| Formula | Symmetry | Case | Theory | Remark | Result |
|---|---|---|---|---|---|
| orthorhombic yttrium scandium aluminum nitride (YSc2AlN4) | Cmmm | +1.2% (010) biaxial strain | v2-sregTM | - | calculated band gap Eg 0.38 eV |
| orthorhombic Pb2OFI | Cmme | - | r2SCAN meta-GGA | - | atomic volume 24.1 Å^3/atom |
| tetragonal MoNb2W3 intermetallic | P4/mmm | - | HISS | - | min. optical phonon freq. at Γ (imag. as negative) 90.35 cm^-1 |
| orthorhombic Hg3Se2Te | Imm2 | - | AM05 | without LO-TO splitting | highest phonon wavenumber at q = 0 (without LO–TO splitting) 169 cm^-1 |